compound	system	theory	remark	result
amorphous form of In2O3	H atom (neighbours In at 1.86 Å (which has 5 O), In at 1.93 Å (5 O); nearest O at 2.47 and 2.51 Å) at an O vacancy holding one H (charge 0; as H on metal; the missing O was bonded to 3 In; nearest metals In at 1.6 Å, In at 2.1 Å, In at 2.4 Å, In at 3.1 Å and In at 3.8 Å)	LAK on r2SCAN geometries	a learned potential made the glass; this form is never the stable one in HSE06	s-orbital spin population in the atom's PAW sphere 0.003 electrons
adsorbed Al cluster of size n = 3 on W(110)	lowest heaped or upright form	r2SCAN+rVV10	-	minimum intra-cluster Al-Al bond length 2.54 Å; shortest distance to a surface W atom 2.57 Å; μ_spin(cluster), Hirshfeld 0.0 μB; adhesion energy relative to the free cluster frozen in its supported geometry (positive = bound) 7.54 eV
amorphous In-Ga-Zn oxide (In:Ga:Zn = 1:1:2)	Ga atom (bonded to 4 O; 3.71 Å from the defect) at an O vacancy holding one H (charge -1; as H on metal; the missing O was bonded to 1 In, 1 Ga and 2 Zn; nearest metals Zn at 2.1 Å, In at 2.3 Å, Zn at 2.3 Å, Ga at 2.5 Å and Ga at 3.4 Å)	HSE06 on r2SCAN geometries	such values missed their lab check; a learned potential made the glass; metals trap two of the electrons, and in HSE06 such forms are almost never as stable as charge +1; includes a lasting rearrangement of the glass	C_Q (e²qQ/h) of ⁷¹Ga 8.6 MHz
gas-phase dissociative ionization e⁻ + SnMe(NH2)3 → Sn(NH2)3 + CH3⁺ + 2 e⁻	-	ωB97M-V//ωB97X-D3(BJ)	not checked against measurements	thermochemical reaction threshold ΔE(0 K) 12.55 eV
diamond cubic Si	arsenic–fluorine complex (As_Si–F_i), charge +1, spin 1/2, about Cs symmetry, nucleus: Si with 3 Si at 2.34 to 2.35 Å and 1 As at 2.39 Å, 3.44 Å from the atom with the most spin	r2SCAN on HSE06 geometries	this charge is never the stable one; probably depends on the cell's size	Voronoi spin population of the atom 0.019 electrons
amorphous Si3N4 with 4.3 NH2 and 4.3 NH per nm²	dicarbonyl(cyclopentadienyl)(ethyl)ruthenium adsorbed on a full inhibitor layer of acetylacetone (enol) (bound by Hacac + NH2* → C5H7O2* + NH3; 3.4 per nm²), 1.16 nm² cell	optB88-vdW//r2SCAN+rVV10	not checked against measurements; one patch of a glass that a learned potential made; the slab has a lower form	molecular ΔE_ads (negative for binding) -0.83 eV
gas-phase reaction Ni(CO)3(N2) → Ni(CO)2(N2) + CO	-	ωB97M(2)//PBE0-D3(BJ)	this method missed its lab check	bond dissociation enthalpy (BDE) at 298 K 146.7 kJ mol⁻¹
a-InGaZnO (In:Ga:Zn = 1:1:4)	Zn atom (neighbours O at 1.94, 1.99 and 2.01 Å; H at 1.67 Å; nearest metal Zn at 2.76 Å; 1.67 Å from the defect) at interstitial H (charge -1; as H on metal; nearest metals Zn at 1.7 Å, Zn at 1.7 Å, In at 2.8 Å, Ga at 3.0 Å and Zn at 3.4 Å)	LAK ΔSCF on r2SCAN geometries	not checked against measurements; a learned potential made the glass; usually not the lowest form at this charge; without the cell's charged background, about 0.2 eV higher per unit of positive charge	zinc 2p core-level binding energy minus its mean value in the film without defects -0.02 eV